- In3Zr2Sc (Cmmm), under biaxial strain of -3.6% in the (010) plane: r²SCAN longest Sc bond length in the first coordination shell 3.166 Å, relative change in the (010) interplanar spacing 3.401 %